1. O$_{ads}$ on Ru(0001) (O$_2$ dose 1000 L, dosing temperature 250 K): kinetic Monte Carlo on the mean of r2SCAN and BEEF-vdW atomic oxygen coverage Θ 0.79 ML
2. O–Si(IV)–O pathway for silicon migration at the interface between (001) silicon and SiO$_2$ at a strain of +0.7% (model A, around site 18, 144° and 154° Si–O–Si angles): HSE06 (CP2K, on relaxed structures) migration barrier 1.90 eV
3. a-Ti$_{0.50}$(Si,Ge)0.50/Si$_{0.5}$Ge$_{0.5}$ junction with Si replaced by B at site 1 of the amorphous layer (neighbors: 4 Ti + 3 Si, sample 4): HSE06+SOC energy change on segregation from the bulk -0.66 eV, change in n-type Schottky barrier height -0.027 eV
4. B for Si in plane 4 (site 1, with 4 Si as neighbours) at a contact of amorphous Ti0.50Si0.50 on Si, sample 1: HSE06+SOC energy change on segregation from the bulk -1.09 eV, change in n-type Schottky barrier height 0.622 eV
5. S-segregated Σ5(310) boundary in Mo (interstitial position 1): r2SCAN (our DFT code, on a learned potential's structure, mesh ang: 32) GB segregation energy E$_{seg}$ per defect -2.78 eV
6. a Σ5(310) grain boundary in Mo with C in hole 1 and O in hole 2 and C for its tight atom: HSE06 (our DFT code, on a learned potential's structure, mesh ang: 32) GB segregation energy E$_{seg}$ per defect -2.06 eV
7. Mo Σ11(332) grain boundary substitutionally co-doped with O (loose site) and S (tight site): DFT (r2SCAN) GB segregation energy E$_{seg}$ per defect -1.68 eV, excess volume 1.41 Å, area-specific resistance 1.391 fΩ m²
8. the insertion of SiH2 into H3Si-SiH3: MP2 (PySCF, basis: jun-cc-pV(Q+d)Z) ΔE$_{rxn}$ -241.48 kJ mol⁻¹
9. C migration along the NH–Si⁴⁺–O path (NH replacing O) at the Si(110)/SiO$_2$ interface under -3.5% strain (model A, around site 17, Si–O–Si angles of 135° and 117°): r2SCAN (VASP, relaxed, arrangements: 3, force limit: 0.015) defect formation energy relative to the atom in c-Si 3.27 eV
10. S-doped Cu Σ9(114) GB (configuration 2, dopant in place of the host atom with large free volume): r2SCAN (CP2K, on a learned potential's structure, mesh ang: 28, transmission mesh ang: 130) area-specific resistance 0.495 fΩ m²
11. Rh Σ11(113) grain boundary with H at interstitial site 1: r2SCAN (VASP, on a learned potential's structure, grain ang: 15, mesh ang: 45, relaxed ang: 9) GB segregation energy E$_{seg}$ per defect -0.17 eV, grain boundary energy (GBE) 0.29 J m⁻²
12. Ru (10$\bar{1}$1) grain boundary with O at interstitial site 1: LDA (CP2K, on a learned potential's structure, grid ry: 600, mesh ang: 28, transmission mesh ang: 130) area-specific resistance 0.796 fΩ m²